According to r2SCAN+rVV10, layered hexagonal (held flat) ZnO with Ca on 8.33% of the cation sites (clamped to the wurtzite phase's (0001) plane at -1% biaxial strain, one quasi-random Zn44Ca4O48 cell) has an effective coordination number around Zn of 3.4, an average first-shell bond length of Zn of 1.916 angstrom, an effective coordination number around Ca of 4.8, an average first-shell bond length of Ca of 2.210 angstrom, an effective coordination number around O of 3.3 and an average first-shell bond length of O of 1.927 angstrom.